Calculated properties

When a Si dangling bond (backed by three O) with added F near the interface of SiO2 on Si0.75Ge0.25(110) strained to Si (4.3 Å into the amorphous SiO2 from interface 2) is calculated with HSE06 hybrid DFT (remark: one site in one model; shallow levels aren't counted; a lower structure may be missing), the stable charge across the gap of Si0.75Ge0.25 is 0.00 e.

When a Si dangling bond (backed by two Ge and one O) with added Cl near the interface of HfO2/SiO2 on Si0.75Ge0.25(001) strained to Si (0.4 Å into the Si0.75Ge0.25 from interface 4, the lower (001) face of Si0.75Ge0.25 against SiO2) is calculated with HSE06 hybrid DFT (remark: one site in one model; shallow levels aren't counted; a lower structure may be missing), the stable charge across the gap of Si0.75Ge0.25 is 0.00 e.